Computed values

initially bare Al(111), then modified (added Br: 3.6 per nm²), recoil ejection of Br from the surface, kick along the outward normal to the Br atom, which has 1 Br-Al bond to the surface and is outermost, 0.83 nm² cell at 0 K
functional: DFT-r2SCAN
remark: this method missed its lab check on differences between elements' cohesive energies
frozen-atom removal energy (to take neutral Br far away with every atom frozen): 3.06 eV

rock-salt PbSe (Fm-3m), interstitial W
functional: DFT-HSE06
remark: a lower state may be missing; spin-orbit coupling matters here, and is left out; less sure for a partly filled d or f shell; this method missed its lab check
transition level above valence band (+4/+3): 0.55 eV
transition level below conduction band (+4/+3): 0.17 eV